SrBeAsH in P3m1; DFT-r2SCAN; electron effective mass in the ab plane 0.44 mₑ; m$_e$*[001] 0.99 mₑ
PbMnO(BO$_3$) in Pnma; r2SCAN+U; m$_e$*[001] 1.2 mₑ; electron effective mass along b 1.3 mₑ; effective mass of electrons along the crystallographic a axis 1.4 mₑ
C$_{11}$H$_{16}$N$_2$O$_5$S in P$\bar{1}$; r2SCAN+rVV10; [1$\bar{1}$1]-direction electron mass 2.0 mₑ; effective mass of electrons at an angle of 20° to [10$\bar{1}$] 26 mₑ; effective mass of electrons at an angle of 9° to [110] 48 mₑ
Y$_3$Si$_5$ON$_9$ in Pbcm; DFT-r2SCAN; m$_e$*[001] 0.93 mₑ; electron effective mass along b 1.1 mₑ; effective mass of electrons along the crystallographic a axis 1.1 mₑ
AcCoIO$_6$ in P312; DFT-r2SCAN; electron effective mass in the ab plane 1.9 mₑ; m$_e$*[001] 1.5 mₑ
CuHfNS in R$\bar{3}$m; DFT-r2SCAN; electron effective mass in the ab plane 0.63 mₑ; m$_e$*[001] 4.6 mₑ
Cs$_2$Er$_2$HfTe$_6$ in C2/m; r2SCAN+rVV10; electron effective mass along b 0.31 mₑ; m$_e$* at 2° from the (100) plane normal 0.67 mₑ; m$_e$* at 2° from c 1.6 mₑ
Sc$_2$Br$_2$Cl in C2/m; r2SCAN+rVV10; electron effective mass along b 1.4 mₑ; effective mass of electrons at an angle of 2° to [10$\bar{1}$] 3.5 mₑ; electron effective mass at 27° from the normal to the ab plane 4.0 mₑ
LaCrF$_6$ in R$\bar{3}$m; r2SCAN+U; electron effective mass in the ab plane 9.6 mₑ; m$_e$*[001] 7.9 mₑ
AgCu2PuCl8 in P-1; r2SCAN+rVV10; effective mass of electrons at an angle of 15° to [1$\bar{1}$1] 3.1 mₑ; effective mass of electrons at an angle of 16° to [011] 11 mₑ; effective mass of electrons at an angle of 20° to [11$\bar{1}$] 14 mₑ
TlNiCrCl$_6$ in P312; r2SCAN+U+rVV10; electron effective mass in the ab plane 7.4 mₑ
C$_8$H$_{10}$K$_4$O$_{13}$ in C2; r2SCAN+rVV10; m$_e$* at 9° from c 6.4 mₑ; electron effective mass along b 10 mₑ; m$_e$* at 9° from the (100) plane normal 20 mₑ
C$_6$H$_{13}$FO$_5$ in P2$_1$; r2SCAN+rVV10; electron effective mass along b 1.9 mₑ; electron effective mass in a direction tilted 11 degrees from the a axis 2.8 mₑ; electron effective mass at 11° from the normal to the ab plane 18 mₑ
CsAuI$_2$Br$_2$ in P2$_1$/c; r2SCAN+rVV10; effective mass of electrons at an angle of 15° to [101] 1.6 mₑ; effective mass of electrons at an angle of 6° to [10$\bar{1}$] 2.8 mₑ; electron effective mass along b 6.3 mₑ
K$_4$BiNp$_3$S$_8$ in R$\bar{3}$m; r2SCAN+rVV10; electron effective mass in the ab plane 0.64 mₑ; m$_e$*[001] 0.90 mₑ
Cs$_2$CdSn in Cmcm; DFT-r2SCAN; effective mass of electrons along the crystallographic a axis 0.48 mₑ; m$_e$*[001] 0.54 mₑ; electron effective mass along b 0.68 mₑ
K$_2$Ag$_2$GeS$_4$ in Fddd; DFT-r2SCAN; m$_e$*[001] 0.28 mₑ; electron effective mass along b 0.32 mₑ; effective mass of electrons along the crystallographic a axis 0.36 mₑ
Na2CdSi2S6 in Cc; DFT-r2SCAN; m$_e$* at 13° from the (100) plane normal 0.46 mₑ; electron effective mass along b 0.63 mₑ; m$_e$* at 13° from c 0.76 mₑ
C$_4$H$_5$FO$_2$ in P2$_1$/c; r2SCAN+rVV10; effective mass of electrons along the crystallographic a axis 1.7 mₑ; electron effective mass perpendicular to the ab plane 4.9 mₑ; electron effective mass along b 6.4 mₑ
C$_{14}$H$_{12}$BNO$_8$ in P$\bar{1}$; r2SCAN+rVV10; electron effective mass in a direction tilted 2 degrees from the a axis 3.4 mₑ; effective mass of electrons (2° from the normal to the a–c plane) 9.0 mₑ
CsK$_2$Sc(PO$_4$)$_2$ in P$\bar{3}$m1; DFT-r2SCAN; electron effective mass in the ab plane 1.3 mₑ; m$_e$*[001] 4.6 mₑ
NpBrClF in R3m; r2SCAN+rVV10; electron effective mass in the ab plane 33 mₑ
AgCuBr$_4$ in C2/c; r2SCAN+rVV10; effective mass of electrons along the crystallographic a axis 0.43 mₑ; electron effective mass along b 2.1 mₑ
silicon(IV) oxide in Ima2; DFT-r2SCAN; m$_e$*[001] 0.59 mₑ; effective mass of electrons along the crystallographic a axis 0.62 mₑ; electron effective mass along b 0.63 mₑ; vs measured: SiO2 (amorphous): electron mass = 0.5 m_e (film, tunnelling effective mass, thermally grown thin oxide, Fowler-Nordheim tunnelling)